1. trigonal Bi4SnS7 (P-3m1, no. 164): DFT-LDA C13 31.61 GPa, C33 59.29 GPa, C44 37.22 GPa, ν (Hill average) 0.241
2. In3As2N (I-4m2): PET-OMAD-S (machine-learned potential) ΔHf 0.02 eV/atom
3. Ca2O2BrCl (C2/m): r²SCAN+D3(BJ) theoretical density 3.089 g/cm3, avg. NN distance rNN 2.214 Å, cell length a 18.42 Å, b-axis length 4.401 Å, c-axis length 6.228 Å, lattice angle β of the conventional cell 104.3 degrees
4. TiGe2O6 (P-31m): r²SCAN theoretical density 5.571 g/cm3, avg. NN distance rNN 1.898 Å, cell length a 4.803 Å, c-axis length 4.313 Å, average Ti-site bond length (6 nearest neighbors) 1.989 Å
5. tetragonal Ru6WNbSi4 (I4/mmm, no. 139), +1% uniaxial strain parallel to [001]: GGA-PBEsol cell length a 4.065 Å, c-axis length 19.17 Å, theoretical density 10.44 g/cm3, avg. NN distance rNN 2.524 Å, shortest center-to-vertex distance in the Nb coordination polyhedron 2.774 Å, longest center-to-vertex distance in the Nb coordination polyhedron 3.269 Å
6. tetragonal Bi4Sn2ZnHg (I-4, no. 82): SevenNet-l3i5 (machine-learned potential) (remark: without LO-TO splitting) highest Γ-point phonon frequency 138 cm^-1
7. CaBeGe (F-43m): PET-OMat-S (machine-learned potential) ΔHf -0.06 eV/atom
8. monoclinic InLu3C2F4 (Cm, no. 8): PET-MAD-S 1.6 (machine-learned potential) ΔHf -2.35 eV/atom
9. tetragonal SiGe7 (P-4m2, no. 115), at a pressure of 8 GPa: GFN1-xTB (tight binding) lowest zone-center optical phonon frequency (negative if imaginary) -35.94 cm^-1
10. rhombohedral Sc5N4 (R-3m, no. 166): rVV10 (remark: without LO-TO splitting) highest Γ-point phonon frequency 580 cm^-1
11. tetragonal Ag3LiI4 (I-42m, no. 121), +3% (001) biaxial strain: GGA-PBEsol volume 33.4 Å^3/atom
12. hexagonal InHf2N (P6_3/mmc, no. 194): MACE-MPA-0 (machine-learned potential) C44 85.53 GPa, ν (Hill average) 0.281, isotropic aggregate VP 4.646 km s⁻¹, transverse wave speed cT in a polycrystalline solid 2.563 km s⁻¹, Debye temperature from elastic constants 332.0 K